Simulation summary

amorphous InGaZnO4 of low density (5.24 g/cm³), O atom (bonded to 2 In and 1 Zn; 3.18 Å from the defect) at interstitial H (charge -1; as H on metal; nearest metals Zn at 1.6 Å, Zn at 2.6 Å, Ga at 2.7 Å, Zn at 3.1 Å and In at 3.1 Å) / HSE06 on r2SCAN geometries (remark: such values missed their lab check; a learned potential made the glass; usually not the lowest form at this charge) / quadrupole coupling C_Q of ¹⁷O: -5.10 MHz